First-principles data

## Sc6WO12 (space group R-3)
hybrid DFT (HSE06) results
calculated minimum direct band gap: 4.93 eV
calculated SOC-corrected band gap: 4.72 eV
ρ_calc: 5.00 g/cm³
decomposition energy (negative if stable): 5 meV/atom

## NdVO4 (space group I41/amd)
DFT (r2SCAN) results
ρ_calc: 4.94 g/cm³

## Nb4Ga2C (space group Fd-3m)
r2SCAN, harmonic results
r2SCAN frequency of the lowest optical mode at Γ (negative values denote imaginary frequencies): -90 cm⁻¹
ω_max(Γ) (r2SCAN, no LO-TO splitting): 571 cm⁻¹
DFT (r2SCAN) frequency of the lowest-lying period-doubling lattice mode (imaginary taken as negative): -68 cm⁻¹
largest-magnitude imaginary frequency in the r2SCAN phonon spectrum (shown as negative, 0 if none): -90 cm⁻¹
maximum phonon energy ħω_max (r²SCAN): 571 cm⁻¹

## HgIn2S4 (mercury indium sulfide) (space group Fd-3m)
r2SCAN+rVV10 results
ρ_calc: 5.74 g/cm³
decomposition energy (negative if stable): -32 meV/atom
energy of cohesion: 3.26 eV/atom
lab value: density 5.79 g/cm³ (spinel)

## Dy2MgSnO6 (space group P21/c)
DFT (r2SCAN) results
remark: 4f moments left out
magnetic moment: 0.00 μ_B/atom

## Ti6Ni16Si7 (space group Fm-3m)
DFT (r2SCAN) results
shear modulus: 116 GPa
Young modulus: 295 GPa

## ordered MgTe0.75S0.25 (space group Pmm2)
DD-r2SCANH with spin-orbit coupling results
DD-r2SCANH minimum direct gap minus fundamental gap: 0.00 eV

## BiSc3S6 (space group Pnma)
r2SCAN+rVV10 results
magnetic moment: 0.00 μ_B/atom

## Cu2MnSe4 (space group Imma)
DFT (r2SCAN) results
magnetic moment: 0.40 μ_B/atom

## LaMg6Ge2 (space group P-3m1), (01-13) face
DFT (r2SCAN) results
remark: on (01−13), next to Ge and La
r2SCAN H2(g) dissociative chemisorption barrier: 0.685 eV
Ea(H2* dissociation, r2SCAN): 0.79 eV
r2SCAN transition-state energy for H2 dissociation: 0.68 eV

## TeSe2 (space group R-3m), (0001) face
r2SCAN+D4 results
ionization potential (IP): 5.69 eV

## Ni3AlO6 (space group P-3m1)
r2SCANh results
volume per atom: 9.7 A^3/atom

## ordered Mg0.25Hg0.25Zn0.5Se (space group I-42m)
hybrid DFT (HSE06) results
volume per atom: 25.4 A^3/atom

## CdBe2Se3 (space group Fdd2), (010) face
band alignment in G0W0 (on r2SCAN's bands) results
ionization energy (G0W0): 6.97 eV
G0W0 electron affinity of the most stable surface: 3.13 eV

## LaNdAl6 (space group P-6m2)
DFT (r2SCAN) results
A({0001})/A_total from the Wulff construction: 2.6 %

## Na3Mo2N5 (space group I41)
DFT (r2SCAN) results
ΔHf: -0.52 eV/atom